Simulation summary

We ran MACE-MPA-0 (machine-learned potential) on monoclinic Ag2La2Ba2SeS5 (space group Cm) and found that its formation energy per atom is -1.64 eV atom⁻¹. We ran PBEsol+DMFT on Cs2PdS2 (space group Immm) and found that its maximum dynamically screened moment of a d shell in the paramagnetic state is 0.000 μ_B and its largest equal-time local magnetic moment of any d shell is 0.788 μ_B. We ran Stillinger-Weber (force field) on rhombohedral ZnCd3STe3 (space group R3m) ((11-20) biaxial strain, ε = +3%) and found that its V/N is 31.1 Å³ per atom. When trigonal AlCdCrF6 (space group P312) (keeping the CrCdInF6 lattice) is calculated with r2SCAN+rVV10, the largest atomic spin magnetic moment is 2.566 μ_B. We ran PBEsol on triclinic BaSiTe3 (space group P-1) (remark: doubtful) and found that its mean electronic dielectric constant ε∞ is 9.835 and its orientationally averaged refractive index in the long-wavelength limit is 3.136. We ran PBEsol on orthorhombic HfWO4 (space group Imm2) (keeping the WTiO4 lattice) and found that its mean nearest-neighbour distance is 1.882 Å and its mean Hf-site bond distance (CN = 5) is 1.975 Å. When trigonal ZrHf2S3Se3 (space group P3m1) is calculated with r2SCAN+D3(BJ), the formation energy per atom is -1.72 eV atom⁻¹. We ran LDA on rhombohedral ZnNiPtLa (space group R3m) and found that its density of electronic states g(E) within roughly 0.2 eV on either side of the Fermi level is 0.494 states/eV per atom and its average band velocity magnitude at EF is 4.275 10⁵ m/s. When tetragonal Sn4S2SeTe (space group P4mm) is calculated with LDA, the formation energy per atom is -0.35 eV atom⁻¹. We ran LDA on tetragonal VNb8 (space group I4/mmm) and found that its V/N is 16.8 Å³ per atom. We ran PBEsol on tetragonal AlPdCaSi2 (space group I-4m2) and found that its bulk elastic modulus is 102 GPa. When TaSe2 (space group R-3m) (+1% biaxial strain in the (0001) plane) is calculated with r2SCAN+D3(BJ), the density of electronic states g(E) within roughly 0.2 eV on either side of the Fermi level is 0.566 states/eV per atom, the average band velocity magnitude at EF is 4.809 10⁵ m/s, the energy difference ΔE with respect to the unstrained lattice is 2.299 meV/atom and the mean in-plane normal stress in the tension-positive convention is 1.544 GPa. We ran r2SCAN on rhombohedral LaNa2CsI6 (space group R3) and found that its length of lattice vector a is 8.337 Å, its unit-cell edge length c is 22.80 Å, its crystal density is 3.918 g cm⁻³, its mean nearest-neighbour distance is 3.256 Å and its Na–neighbour distance averaged over the 6 closest atoms is 3.252 Å. When hexagonal TiZrHfN3 (space group P-6m2) is calculated with PBEsol, the formation energy per atom is -1.81 eV atom⁻¹. When MnFe2Al3 (space group P4/mmm) is calculated with PBEsol, the length of lattice vector a is 2.850 Å, the unit-cell edge length c is 8.749 Å, the crystal density is 5.786 g cm⁻³, the mean nearest-neighbour distance is 2.462 Å and the Al–neighbour distance averaged over the 8 closest atoms is 2.488 Å. We ran HSE06 on rhombohedral Cu3S2 (space group R32) (remark: without LO-TO splitting) and found that its top zone-centre optical mode is 297 cm-1. We ran r2SCAN on Cs2AgAs (space group Cmcm) (+3% biaxial strain in the (001) plane) and found that its V/N is 38.2 Å³ per atom. We ran PBEsol on rhombohedral ZnRh2Ba2 (space group R-3m) and found that its formation energy per atom is -0.26 eV atom⁻¹. We ran r2SCAN on tetragonal ordered Cd0.5Hg0.5S (space group I-42d) and found that its V/N is 25.7 Å³ per atom. We ran HSE06 on tetragonal In6ZrSc (space group P4/mmm) (remark: doubtful: it includes the strain energy of another functional's geometry) and found that its formation energy per atom is -0.32 eV atom⁻¹. When orthorhombic AlGa2B2N5 (space group Imm2) is calculated with SCAN, the CBM effective mass is 0.44 mₑ. We ran r2SCAN on monoclinic carborundum (space group C2/m) (-3.6% strain applied along the [100] axis) and found that its energy difference ΔE with respect to the unstrained lattice is 19.27 meV/atom and its σ_uniaxial (tensile > 0) is -15.92 GPa. When orthorhombic gold(II) fluoride (space group Cmce) is calculated with r2SCAN+D3(BJ) (remark: doubtful), the lowest q = 0 optical phonon frequency ν_opt (minus sign if imaginary) is -120.0 cm-1. When orthorhombic AuPtRhSc (space group Pmmm) is calculated with HSE06, the V/N is 15.9 Å³ per atom. When tetragonal silver aluminium diselenide (space group P42/m) is calculated with TPSS, the calculated lowest direct band-gap energy E_dir is 2.920 eV. Experiment gives AgAlSe2 (chalcopyrite, I-42d) a band gap of 2.55 eV. We ran r2SCAN on monoclinic Ca2N2F (space group C2/c) (keeping the Ba2N2F lattice) (remark: without LO-TO splitting) and found that its top zone-centre optical mode is 1150 cm-1. We ran PBEsol+DMFT on tetragonal Ni2CaGe2 (space group I4/mmm) and found that its maximum dynamically screened moment of a d shell in the paramagnetic state is 0.071 μ_B, its largest equal-time local magnetic moment of any d shell is 0.978 μ_B and its mass enhancement m*/m is 1.219. When Y4PdZn2Al (space group R-3m) is calculated with PET-OMat-S (machine-learned potential), the polycrystalline shear modulus in the Voigt-Reuss-Hill approximation is 28.79 GPa, the E_Hill is 75.51 GPa, the second-order elastic constant C11 is 110.7 GPa, the second-order elastic constant C12 is 51.16 GPa, the second-order elastic constant C13 is 38.19 GPa and the second-order elastic constant C33 is 124.9 GPa. We ran EAM (force field) on orthorhombic ordered Mo0.5W1.5Ta (space group Cmm2) (remark: without LO-TO splitting) and found that its top zone-centre optical mode is 239 cm-1. When In5Ga2Sb7 (space group R3m) is calculated with r2SCAN+D4, the formation energy per atom is -0.20 eV atom⁻¹. When tetragonal Cu2Ti3 (space group I4/mmm) is calculated with PBEsol (remark: without LO-TO splitting), the top zone-centre optical mode is 298 cm-1. We ran SevenNet-l3i5 (machine-learned potential) on tetragonal NiPdGe (space group P4/nmm) (-1% strain applied along the [001] axis) and found that its V/N is 13.9 Å³ per atom.